Simulation summary

- Co(0001) deposited on HfN(001) (rock salt type): r2SCAN+rVV10 reversible work per unit area to separate the interface into two free surfaces 3.35 J m⁻², work of adhesion W$_{ad}$ (at most 2γ_metal) 3.35 J m⁻², contact angle 71.7 degrees, vertical distance across the interface 2.20 angstrom
- Fm-3m Ir(110) on R-3m YOF(01-12), fit 3: r2SCAN+rVV10 with HSE06 band edges (remark: this method failed a lab check: a barrier's change between two metals on one substrate) n-type Schottky barrier 2.99 eV, p-type Schottky barrier 3.67 eV
- film of GaSb(110) on BiInO$_{3}$(010): r2SCAN+rVV10 with HSE06 band edges valence band offset E$_{v}$(GaSb) − E$_{v}$(BiInO$_{3}$) 2.63 eV, conduction band offset E$_{c}$(GaSb) − E$_{c}$(BiInO$_{3}$) -0.591 eV
- ScS(100) on hexagonal CdS(10$\bar{1}$0): r2SCAN+rVV10 minimum interfacial distance 2.61 angstrom, interface dipole Δ -1.50 eV
- film of La$_{3}$TaO$_{7}$(100) on SrBi$_{2}$Ta$_{2}$O$_{9}$(100): r2SCAN+rVV10 with HSE06 band edges valence band offset E$_{v}$(La$_{3}$TaO$_{7}$) − E$_{v}$(SrBi$_{2}$Ta$_{2}$O$_{9}$) 1.12 eV, conduction band offset E$_{c}$(La$_{3}$TaO$_{7}$) − E$_{c}$(SrBi$_{2}$Ta$_{2}$O$_{9}$) 2.31 eV
- Ti$_{2}$InN(0001) on Li$_{2}$CeN$_{2}$(0001): r2SCAN+rVV10 (remark: this method failed a lab check: work of separation) work per unit area to separate the interface into two free surfaces 0.745 J m⁻²
- Sr$_{2}$SnS$_{4}$(100) on InP(110): r2SCAN+rVV10 work per unit area to separate the interface into two free surfaces 0.747 J m⁻², minimum interfacial distance 2.63 angstrom, interface dipole Δ -1.66 eV
- MgTe$_{2}$(100) on BaS$_{3}$(100), fit 2: r2SCAN+rVV10 work per unit area to separate the interface into two free surfaces 0.441 J m⁻², minimum interfacial distance 2.63 angstrom, interface dipole Δ 0.482 eV
- Mn2FeAl3 (P4/mmm): r²SCAN modulus of rigidity 79 GPa, elastic modulus 195 GPa
- film of ScTaO$_{4}$(010) on Ca$_{2}$Al$_{2}$O$_{5}$(010): r2SCAN+rVV10 with HSE06 band edges valence band offset E$_{v}$(ScTaO$_{4}$) − E$_{v}$(Ca$_{2}$Al$_{2}$O$_{5}$) -1.13 eV, conduction band offset E$_{c}$(ScTaO$_{4}$) − E$_{c}$(Ca$_{2}$Al$_{2}$O$_{5}$) -0.625 eV
- Au(111) on Si$_{3}$Ge(112) [diamond structure (110)]: r2SCAN+rVV10 minimum interfacial distance 2.36 angstrom, interface dipole Δ 0.233 eV
- F-43m AlP(110) on Pbcm PbO(100): r2SCAN+rVV10 with HSE06 band edges valence band offset E$_{v}$(AlP) − E$_{v}$(PbO) -0.523 eV, conduction band offset E$_{c}$(AlP) − E$_{c}$(PbO) -1.16 eV
- Pm-3m HoHg(110) on I-42d CuAlTe2(110): r2SCAN+rVV10 (remark: this method failed a lab check: work of separation) work per unit area to separate the interface into two free surfaces 1.40 J m⁻²
- NbTe$_{2}$(20$\bar{1}$) on AgBr(111): r2SCAN+rVV10 minimum interfacial distance 2.70 angstrom, interface dipole Δ -1.22 eV
- Cs$_{2}$S$_{3}$(010) on Cu$_{2}$ZnSnS$_{4}$(100), fit 2: r2SCAN+rVV10 minimum interfacial distance 2.17 angstrom
- CuBSe$_{2}$(110) on Sb$_{2}$Te$_{3}$(0001): r2SCAN+rVV10 work per unit area to separate the interface into two free surfaces 0.255 J m⁻², minimum interfacial distance 3.49 angstrom, interface dipole Δ -0.0681 eV
- Fm-3m VN(100) on P42/m PdS(001): r2SCAN+rVV10 minimum interfacial distance 2.21 angstrom, interface dipole Δ -1.45 eV
- TiGe$_{2}$(111) on ScRh$_{3}$(100): r2SCAN+rVV10 work per unit area to separate the interface into two free surfaces 4.11 J m⁻², minimum interfacial distance 2.35 angstrom, work function difference (TiGe$_{2}$ minus ScRh$_{3}$) -0.494 eV
- Bi$_{2}$Te$_{2}$S/ZrNCl van der Waals heterostructure: r2SCAN+rVV10 with HSE06 band edges conduction band offset E$_{c}$(Bi$_{2}$Te$_{2}$S) − E$_{c}$(ZrNCl) -0.369 eV
- R-3m PtCoO2(0001) on R-3 MgTiO3(0001), fit 3: r2SCAN+rVV10 minimum interfacial distance 2.08 angstrom, interface dipole Δ 2.84 eV
- Cmc21 Si2N2O(110) on P42/nmc ZrO2(100), fit 2: r2SCAN+rVV10 work per unit area to separate the interface into two free surfaces 2.47 J m⁻², minimum interfacial distance 1.61 angstrom, interface dipole Δ 1.81 eV
- tantalum monoboride (TaB) (Cmcm), partner: MgO(001): a learned potential, on a structure that it relaxed and DFT didn't work of adhesion at the interface with MgO(001) by machine-learned force field (MLFF-optimised geometry, not DFT-optimised) 1.40 J m⁻², wetting ratio with the (001) surface of MgO predicted by a machine-learning force field on a geometry optimised by that force field and not by DFT 0.15, interface energy with MgO(001) (MLIP, on an MLIP-relaxed structure without DFT relaxation) 4.40 J m⁻²
- Ru(10$\bar{1}$0) on ZnCN$_{2}$(110), fit 2: r2SCAN+rVV10 minimum interfacial distance 2.14 angstrom, interface dipole Δ -0.0441 eV
- CoAl(110) deposited on ZrO$_{2}$(001) (baddeleyite structure): r2SCAN+rVV10 (remark: this method failed a lab check: a work of adhesion's change between two substrates) reversible work per unit area to separate the interface into two free surfaces 1.66 J m⁻², work of adhesion W$_{ad}$ (at most 2γ_metal) 1.66 J m⁻², contact angle 112 degrees